Computed values

rev-vdW-DF2 run on hexafluoroacetylacetone (enol) adsorbed on Mo(110), with half a layer of O in threefold hollows (2×1), coverage 0.89 per nm², reacted: split into C5HO2F6 (on Mo) and H (on O), 1 O-H bond opened (remark: not checked against measurements; other products may be lower) finished: adsorption energy of the reacted state relative to the gas-phase molecule (negative if exothermic) = -1.65 eV
RPBE//rev-vdW-DF2 run on NiCp(NO) adsorbed on Ni/Si-terminated NiSi(111) (remark: the same calculation in rev-vdW-DF2 missed its lab check) finished: adsorption energy (negative values indicate binding) = -1.33 eV, E_f [Ni(s)/CH4(g)/NH3(g)/H2O(g)/H2(g) references] = 8.27 eV
ωB97M-V//ωB97X-D3(BJ) run on gas-phase dissociative electron attachment e⁻ + GeH2MeCl → GeHMeCl⁻ + H (remark: not checked against measurements) finished: 0 K thermochemical threshold energy = 1.34 eV
DFT-r2SCAN run on titanium nitride TiN (Fm-3m), Li diffusing interstitially finished: Bader atomic charge of lithium in the transition-state configuration = 0.79 e, magnetic moment of Li at the transition state = 0.0 μ_B, V_rel (saddle point) = 10.5 Å^3, d_min(Li-N) at the TS = 1.67 angstrom, d_min(Li-Ti) at the TS = 1.94 angstrom
DFT-r2SCAN run on V_O + 2 H near the a-SiO2/a-InGaZnO4 interface, 0.3 Å into the amorphous SiO2 from interface 1 (remark: one site in one model; a nearby site is lower; a lower state of another sort isn't counted; the passivant doesn't stay bonded at the defect; its depth differs with its charge; not checked against measurements) finished: total binding energy with respect to 2 isolated H atoms (positive = stable), Fermi level at the a-InGaZnO4 valence band edge = 7.76 eV
DFT-r2SCAN run on amorphous InGaZnO_x (In/Ga/Zn molar ratio 4/2/3), O atom (bonded to 3 In and 1 Zn; 2.99 Å from the defect) at interstitial H (charge -1; as a hydroxyl; nearest metals Zn at 2.5 Å, In at 2.5 Å, In at 2.5 Å, In at 2.7 Å and Zn at 2.9 Å) (remark: such values missed their lab check; a learned potential made the glass; it may ionize in a larger cell; metals trap two of the electrons, and in HSE06 such forms are almost never as stable as charge +1; the sign means little, as η is near 1) finished: ¹⁷O quadrupole coupling constant (C_Q) = -2.25 MHz, asymmetry parameter of the nuclear quadrupole interaction = 0.94
DFT-r2SCAN run on carbon at the Σ5 (310)[001] symmetric tilt grain boundary in bcc niobium, one solute atom per 0.86 nm² (remark: not checked against measurements; the two sides sheared, so it depends on the coverage) finished: solute energy at the most stable free-surface site on either side of the fracture, relative to interstitial solution in bulk Nb (negative = segregates) = -0.26 eV
DFT-HSE06 run on m-HfO2, Ta at an interstitial site, net spin 1 μB at charge +4 and 0 μB at charge +3 (remark: the spin is unsure; an unsure charge correction) finished: offset ΔQ of the potential energy curve minima for charge states +4 and +3 = 1.85 amu^½ Å, largest shift in atomic position between the relaxed +4 and +3 charge states = 0.09 angstrom